Calculations on the gas-phase protolysis BBr2Cl + HCl → BBrCl2 + HBr with PW6B95-D3(BJ)//ωB97X-D3(BJ) yield a H(products) − H(reactants) at 298 K of -11.4 kJ/mol.

With DLPNO-CCSD(T)/CBS//B3LYP-D4 plus ωB97M-V/SMD solvation, we obtain for hydrolysis of the Si–N bond in the silicon nitride cluster model SiF₃-NHSiH₃ by water in aqueous solution (with 1 more explicit water, in pure H2O, adduct-forming associative path) (remark: this method missed its lab check; the change with temperature is unreliable; ωB97M-V's Si-N barriers are far below those from measured etch rates) a log10 of the Eyring rate constant per bond (s⁻¹) in pure water at 80 °C of 1.1 and a log10 of the Eyring rate constant per bond (s⁻¹) in pure water at 160 °C of 1.7.